{"formula": "surface step CH₃C(O)₂CHC(CH₃)O* + O* → CH₃C(O)₂CHC(CH₂)O* + OH* on the (101̄5) face of ruthenium", "xc": "rev-vdW-DF2", "r(C···H) of the scissile bond in the transition structure [Å]": 1.49, "H-O bond length in the transition state (forming bond) [Å]": 1.16, "ν‡ (magnitude of the imaginary frequency, fixed slab) [cm⁻¹]": 1089, "net adsorbate charge at the transition state from Bader analysis [e]": -2.19, "ZPE correction to the forward barrier [eV]": -0.13}